crystal & space group & case & method & result \\
\hline
BaScAuTe3 & Cmcm, No. 63 & biaxially strained by -1.6% in the (001) plane & revPBE0 & theoretical min. direct gap 1.783 eV \\
V2NiRu7Si6 & Fmm2, No. 42 & biaxially strained by -1.5% in the (001) plane & r²SCAN & unit cell dimension a 8.096 angstrom; lattice parameter b 8.106 angstrom; cell parameter along the c axis 11.97 angstrom; ρ_calc 8.762 g/cm3; mean NN distance 2.419 angstrom; minimum first-shell distance around V 2.469 angstrom \\
ZnInGaSe3Te & P1 & P1 order with 67% unlike pairs & r²SCAN & atomic volume 27.8 A^3/atom \\
In3AlGa2N3Sb3 & P31m, No. 157 & - & PET-MAD-S 1.6 (machine-learned potential) & softest optical mode frequency at q = 0 (negative if unstable) 69.38 1/cm \\